formula  space group  functional  theoretical energy band gap [eV]  experiment
CsGaSe2O8  P-3, No. 147  HSE06  5.3  -
Ca2Rb3Cl7  I4/mmm, No. 139  HSE06  6.3  -
ZnGeP2  P-4m2  r2SCAN  0.5  ZnGeP2 (chalcopyrite, I-42d): band gap 2.2 eV (0 K, direct)
Zn2SiO4-II  -  HSE06  4.7  Zn2SiO4 (willemite, R-3): band gap 5.4 eV